We ran DFT (PBEsol) on PbSiCSn in P3m1 and found that its density of electronic states g(E) within roughly 0.2 eV on either side of the Fermi level is 0.305 states/eV per atom and its average band velocity magnitude at E$_F$ is 7.929 10⁵ m/s.
When Sr2MgIrO6 in Fm-3m (-3.6% biaxial strain in the (001) plane, other dimensions held) is calculated with DFT (PBE) (remark: not the ground state), the density of electronic states g(E) within roughly 0.2 eV on either side of the Fermi level is 0.542 states/eV per atom, the spin polarization near the Fermi level is 0.38 %, the maximum local spin moment is 0.511 Bohr magnetons and the mean in-plane stress (negative in compression) is -13.86 GPa.
We ran DFT (PBEsol) on CuCo2MnGe2 in P-3m1 (+6.75% shear strain between [1-100] and [0001]) and found that its density of electronic states g(E) within roughly 0.2 eV on either side of the Fermi level is 0.787 states/eV per atom, its spin polarization near the Fermi level is -17.56 %, its maximum local spin moment is 2.807 Bohr magnetons, its E(ε) − E(0) is 5.569 meV per atom and its shear stress σ$_s$ is 2.326 GPa.
We ran DFT (PBE) on InP in I4/mcm and found that its density of electronic states g(E) within roughly 0.2 eV on either side of the Fermi level is 0.487 states/eV per atom.
When W is calculated with WC, the density of electronic states g(E) within roughly 0.2 eV on either side of the Fermi level is 0.456 states/eV per atom and the average band velocity magnitude at E$_F$ is 8.261 10⁵ m/s.
We ran rev-vdW-DF2+U on SrAl$_4$ in I4/mmm and found that its density of electronic states g(E) within roughly 0.2 eV on either side of the Fermi level is 0.250 states/eV per atom.
When CdGa$_2$As$_2$ in Cmmm (4 GPa) is calculated with DFT (r2SCAN) (remark: doubtful), the density of electronic states g(E) within roughly 0.2 eV on either side of the Fermi level is 0.357 states/eV per atom.
When RuBr$_3$ in P6$_3$/mcm (+1.2% (0001) biaxial strain) is calculated with PBE+D3(BJ), the density of electronic states g(E) within roughly 0.2 eV on either side of the Fermi level is 0.746 states/eV per atom, the E(ε) − E(0) is 0.394 meV per atom and the mean in-plane stress (negative in compression) is 0.361 GPa.
We ran DFT (PBEsol) on Al$_2$CoCu in P4/mmm and found that its density of electronic states g(E) within roughly 0.2 eV on either side of the Fermi level is 0.444 states/eV per atom, its average band velocity magnitude at E$_F$ is 4.807 10⁵ m/s, its spin polarization near the Fermi level is 2.42 % and its maximum local spin moment is 0.349 Bohr magnetons.
We ran DFT (LDA) on Zr$_3$CN in R3c (+3% (0001) biaxial strain) and found that its density of electronic states g(E) within roughly 0.2 eV on either side of the Fermi level is 0.781 states/eV per atom.
We ran PW91 on BiFe$_2$SbO$_6$ in Cm (-1% (100) biaxial strain) (remark: doubtful) and found that its density of electronic states g(E) within roughly 0.2 eV on either side of the Fermi level is 0.150 states/eV per atom and its spin polarization near the Fermi level is -15.73 %.
We ran PBE+D3(BJ) on In$_2$AlGaSe$_6$ in R3 (remark: doubtful) and found that its density of electronic states g(E) within roughly 0.2 eV on either side of the Fermi level is 0.015 states/eV per atom.
When ZrReS$_2$Te$_2$ in P$\bar{6}$m2 is calculated with rSCAN, the density of electronic states g(E) within roughly 0.2 eV on either side of the Fermi level is 0.920 states/eV per atom.
We ran LAK on CoSb in P63/mmc (on the lattice of CoAs) and found that its density of electronic states g(E) within roughly 0.2 eV on either side of the Fermi level is 0.426 states/eV per atom, its average band velocity magnitude at E$_F$ is 7.001 10⁵ m/s and its maximum local spin moment is 0.000 Bohr magnetons.
We ran SCAN on MgNbSc$_2$ in Pmm2 (8 GPa) (remark: doubtful: the average over energy may be far from the value at the Fermi level itself, and can even change the other way) and found that its density of electronic states g(E) within roughly 0.2 eV on either side of the Fermi level is 1.046 states/eV per atom.
We ran revPBE on Ba$_2$MnFeO$_6$ in P4/mmm and found that its density of electronic states g(E) within roughly 0.2 eV on either side of the Fermi level is 0.285 states/eV per atom, its spin polarization near the Fermi level is 64.72 % and its maximum local spin moment is 2.995 Bohr magnetons.
We ran DFT (LDA) on NiGeAs in F$\bar{4}$3m and found that its density of electronic states g(E) within roughly 0.2 eV on either side of the Fermi level is 0.573 states/eV per atom and its average band velocity magnitude at E$_F$ is 6.266 10⁵ m/s.
We ran DFT (PBEsol) on simple cubic Sn (remark: doubtful) and found that its density of electronic states g(E) within roughly 0.2 eV on either side of the Fermi level is 0.572 states/eV per atom.
When Mn$_2$Ag$_4$GaSi in R$\bar{3}$m is calculated with DFT (PBEsol), the density of electronic states g(E) within roughly 0.2 eV on either side of the Fermi level is 0.334 states/eV per atom, the spin polarization near the Fermi level is -14.89 % and the maximum local spin moment is 3.868 Bohr magnetons.
We ran vdW-DF-cx on CoCu in Cmmm (20 GPa) and found that its density of electronic states g(E) within roughly 0.2 eV on either side of the Fermi level is 1.015 states/eV per atom, its average band velocity magnitude at E$_F$ is 3.118 10⁵ m/s, its spin polarization near the Fermi level is -64.39 % and its maximum local spin moment is 1.472 Bohr magnetons.
When a sheet of Mo$_3$Nb$_2$VS$_{12}$ (in-plane ε$_{xx}$ = ε$_{yy}$ = -1.5%) is calculated with DFT (PBEsol), the density of electronic states g(E) within roughly 0.2 eV on either side of the Fermi level is 0.525 states/eV per atom.
We ran DFT (LDA) on NbAlN2 in P-3m1 and found that its density of electronic states g(E) within roughly 0.2 eV on either side of the Fermi level is 0.252 states/eV per atom.
When Fe$_2$O$_3$ in R$\bar{3}$c is calculated with DFT (PBEsol), the density of electronic states g(E) within roughly 0.2 eV on either side of the Fermi level is 0.794 states/eV per atom, the spin polarization near the Fermi level is -95.30 % and the maximum local spin moment is 0.861 Bohr magnetons. In experiments on Fe2O3 (α, corundum, R-3c), the ordered moment is 5 μB (for Fe).
When TmYAg$_2$ in Fm$\bar{3}$m (+0.75% (111) biaxial strain) is calculated with DFT (PBE), the density of electronic states g(E) within roughly 0.2 eV on either side of the Fermi level is 2.372 states/eV per atom, the average band velocity magnitude at E$_F$ is 1.578 10⁵ m/s, the spin polarization near the Fermi level is -72.60 %, the maximum local spin moment is 1.326 Bohr magnetons, the E(ε) − E(0) is 0.935 meV per atom and the mean in-plane stress (negative in compression) is 0.880 GPa.
We ran vdW-DF-cx on BaPd$_2$As$_2$ in P4/mmm and found that its density of electronic states g(E) within roughly 0.2 eV on either side of the Fermi level is 0.387 states/eV per atom.
We ran LDA (VWN) on B2 CuZr (-1.5% (111) biaxial strain) and found that its density of electronic states g(E) within roughly 0.2 eV on either side of the Fermi level is 1.380 states/eV per atom, its average band velocity magnitude at E$_F$ is 2.989 10⁵ m/s and its maximum local spin moment is 0.000 Bohr magnetons.
We ran PBE+D3(BJ) on Au$_2$Ga$_2$S$_3$Se in Pm and found that its density of electronic states g(E) within roughly 0.2 eV on either side of the Fermi level is 0.256 states/eV per atom.
We ran revTPSS on TiMoRh3Co3 in P-4m2 and found that its density of electronic states g(E) within roughly 0.2 eV on either side of the Fermi level is 0.686 states/eV per atom.
We ran DFT (r2SCAN) on CoPt in Pm$\bar{3}$m and found that its density of electronic states g(E) within roughly 0.2 eV on either side of the Fermi level is 0.772 states/eV per atom, its average band velocity magnitude at E$_F$ is 4.396 10⁵ m/s, its spin polarization near the Fermi level is -77.22 % and its maximum local spin moment is 2.214 Bohr magnetons. Experiment gives CoPt (CuAuI type, P4/mmm) an ordered moment of 1.6 μB (for Co, ordered).
We ran rSCAN on Mg6SnSb in Amm2 (remark: doubtful) and found that its density of electronic states g(E) within roughly 0.2 eV on either side of the Fermi level is 0.388 states/eV per atom.
When body-centered cubic As is calculated with MS2, the density of electronic states g(E) within roughly 0.2 eV on either side of the Fermi level is 0.504 states/eV per atom and the average band velocity magnitude at E$_F$ is 15.41 10⁵ m/s.
When Au7Cu3 in C2 (+1.5% biaxial strain in the (100) plane) is calculated with WC (remark: doubtful: the k-mesh, or the interpolation on it, may be too coarse), the density of electronic states g(E) within roughly 0.2 eV on either side of the Fermi level is 0.343 states/eV per atom.